At the HSEsol level, CaSiP2 (I-42d) shows a computed VBM–CBM gap of 1.96 eV.

At the r²SCAN level, MnFe3GeAs3 (#6) shows an incompressibility of 84 GPa.

According to r2SCAN+rVV10, BiCu2SbS4 (#31) has a density of 5.79 g/cm3 and a cohesive energy per atom of 3.59 eV atom⁻¹.

At the r²SCAN level, Co4GeSi7 (#215) shows a density of 5.48 g/cm3, a signed distance to the hull of all other phases (positive above) of 46 meV per atom, a cohesive energy per atom of 4.96 eV atom⁻¹ and a DOS at the Fermi level of 0.31 per eV per atom.

According to r²SCAN, Mn3Al4Cr2O12 (#141) has a density of 4.46 g/cm3, a signed distance to the hull of all other phases (positive above) of 1 meV per atom and a cohesive energy per atom of 5.84 eV atom⁻¹.

At the r²SCAN level, orthorhombic Mn2B shows a formation energy of -0.28 eV atom⁻¹. As measured, Mn2B (tetragonal, I4/mcm) has a formation enthalpy of -91.6 kJ/mol (298 K).

According to evGW0 from r2SCAN, LaTaO4 (#88) has an evGW0 direct band gap of 7.79 eV.

At the r²SCAN level, AgBO2 (P21/c) shows a magnetization M of 0.00 μB/atom.